Gd<sub>3</sub>CaSe<sub>4</sub> (space group Cmmm, #65) was studied in SevenNet-0 (machine-learned potential) (remark: not the ground state), where its compression modulus equals 68 GPa.
Hg3MgS4 (space group Amm2) (+3.6% shear strain between [001] and [010]) was studied in HSE06, where its calculated bandgap energy equals 1.11 eV.
MnCu<sub>2</sub>Cl<sub>4</sub> (space group I-4, #82) was studied in SCAN, where its calculated bandgap energy equals 1.63 eV.
Ga<sub>2</sub>LiPSe<sub>2</sub> (space group I-4m2, #119) was studied in r²SCAN, where its V/N equals 22.1 Å^3/atom.
CH<sub>8</sub>N<sub>4</sub>O<sub>4</sub>S (space group P-1, #2) (P = 2 GPa) was studied in LDA, where its calculated lowest direct band-gap energy E<sub>dir</sub> equals 5.280 eV.
Ti<sub>10</sub>B<sub>5</sub>CSi<sub>4</sub> (space group Pm, #6) (+1% uniaxial strain parallel to [100]) was studied in r²SCAN, where its V/N equals 13.3 Å^3/atom.
Within rev-vdW-DF2, SnHf<sub>3</sub>S<sub>5</sub>Se<sub>3</sub> (space group P3m1, #156) is found to have a formation enthalpy of -1.32 eV atom⁻¹.
AlTi<sub>2</sub>C MAX phase (space group P6<sub>3</sub>/mmc, #194) (-3% uniaxial strain parallel to [1-100]) was studied in MS-PBEl, where its V/N equals 13.7 Å^3/atom.
Within HSE06, Ni<sub>3</sub>Sc<sub>2</sub> (space group Cmce, #64) is found to have a frequency of the lowest Γ-point optical mode (negative values denote imaginary frequencies) of 25.97 cm⁻¹.
CuAu I (-0.8% uniaxial strain parallel to [110]) was studied in TPSS (remark: doubtful), where its average v<sub>F</sub> equals 9.403 10⁵ m/s.
Within LDA, ordered Rb<sub>0.5</sub>Na<sub>0.5</sub>CuH<sub>2</sub> (space group F-43m, #216) is found to have a formation enthalpy of -0.14 eV atom⁻¹.
TiZrHfSe<sub>6</sub> (space group P312, #149) was studied in r2SCAN+rVV10, where its formation enthalpy equals -1.47 eV atom⁻¹.
Within HSE06, PbAu<sub>2</sub>Ag (space group Cmc2<sub>1</sub>, #36) is found to have a V/N of 21.0 Å^3/atom.
Within HLE17, ordered Cd<sub>2</sub>Mn<sub>3</sub>Te<sub>0.5</sub>S<sub>1.5</sub>Se<sub>3</sub> (space group Pm, #6) (AFM, alternating (010) planes) is found to have a maximum spin magnetic moment on a single atom of 4.487 μ_B.
Within GGA-PBEsol, InLiLaCa (space group P-43m, #215) is found to have a V/N of 28.4 Å^3/atom.
Within LDA+SOC, CeGa (space group Cmcm) is found to have a net spin moment of 0.35 μB per atom.